Simulation summary

PET-OMat-S (machine-learned potential) run on antifluorite BBe2 (311) surface, slab thickness = 11.0 Å finished: surface energy = 2.65 J/m2
PET-OMat-S (machine-learned potential) run on β1-NiZn (110) surface, slab thickness = 5.7 Å finished: surface energy = 1.59 J/m2
PET-OMAD-S (machine-learned potential) run on SeTe (100) surface [C2], slab thickness = 22.3 Å finished: surface energy = 0.50 J/m2
PBEsol run on SiTi (010) surface [Cmmm], slab thickness = 10.3 Å finished: surface energy = 1.40 J/m2
r2SCAN run on MgZnO2 [Cm], (010) surface, 4.9 Å film finished: surface energy = 1.41 J/m2
PBEsol run on HfNiSi4 (11-20) surface [R-3m], slab thickness = 5.5 Å finished: surface energy = 1.67 J/m2
vdW-DF-cx run on Ga3Li (111) surface [Pm-3m], slab thickness = 4.6 Å (remark: doubtful: it includes the strain energy of another functional's geometry) finished: surface energy = 0.67 J/m2
PBEsol run on 4H-SZn (11-20) surface, slab thickness = 5.7 Å finished: surface energy = 0.54 J/m2
PBEsol+D3(BJ) run on zinc-blende AlSb (110) surface, slab thickness = 13.2 Å (remark: doubtful: it includes the strain energy of another functional's geometry) finished: surface energy = 0.83 J/m2
PBEsol run on InKS2 (110) surface [I-42d], slab thickness = 7.6 Å finished: surface energy = 0.40 J/m2
LAK run on Ge2SeSnTe2 (11-20) surface [P3m1], slab thickness = 6.3 Å (remark: doubtful: it includes the strain energy of another functional's geometry) finished: surface energy = 0.31 J/m2
PET-OMAD-S (machine-learned potential) run on NiPtSi2 (100) surface [Pmn21], slab thickness = 10.5 Å finished: surface energy = 1.84 J/m2
PBEsol run on BiIn5Sb4 (11-20) surface [R3m], slab thickness = 4.6 Å finished: surface energy = 0.35 J/m2
LDA run on zinc-blende InSb [F-43m], (110) surface, 13.8 Å film (remark: doubtful: it includes the strain energy of another functional's geometry) finished: surface energy = 0.54 J/m2
LDA run on Pt3Se4Te2 (010) surface [C2/m], slab thickness = 7.7 Å (remark: doubtful: it includes the strain energy of another functional's geometry) finished: surface energy = 1.01 J/m2
MACE-MPA-0 (machine-learned potential) run on orthorhombic perovskite GeMgO3 (001) surface, slab thickness = 5.0 Å finished: surface energy = 1.08 J/m2